DFT results

We ran RPBE//r²SCAN+rVV10 on the reaction OH(surface) + 1/2 F2(g) → F(surface) + 1/2 O2(g) + 1/2 H2(g) on hydroxylated MgO(111) (13.1 bridging OH/nm²) after OH → F exchange at 9.8 sites per nm² (0.92 nm² cell) (remark: not checked against measurements) and found that its mean energy of reaction for building up this coverage from zero is -1.19 eV.
We ran r²SCAN+rVV10 on the reaction O(surface) + Cl2(g) → 2 Cl(surface) + 1/2 O2(g) on initially bare rutile GeO2(110), after replacing 2.8 O per nm² by 2 Cl each (1.07 nm² cell) (remark: not checked against measurements; sensitive to the slab's thickness) and found that its mean energy of reaction for building up this coverage from zero is -0.56 eV.
We ran HSE06//r²SCAN+rVV10 on the reaction HBr(g) → HBr(surface, split or whole) on HBr/Y2O3(111) (bixbyite phase, coverage 3.1 nm⁻², clean starting surface) (1.94 nm² cell) (remark: not checked against measurements; a rebuilt layer, which a real surface needn't reach) and found that its mean energy of reaction for building up this coverage from zero is -2.63 eV and its ΔEr averaged over the coverage interval starting at 1.5 nm⁻² and ending at this coverage is -2.03 eV.
When the reaction H(surface) + 1/2 I2(g) → I(surface) + 1/2 H2(g) on 4H-SiC(000-1), with one H on each top C atom, after replacing 6.1 H per nm² by I (0.98 nm² cell) is calculated with rev-vdW-DF2//r²SCAN+rVV10 (remark: r2SCAN+rVV10 missed its lab check on metals; on the hexagonally stacked one of this polytype's two terraces), the mean energy of reaction for building up this coverage from zero is 0.66 eV.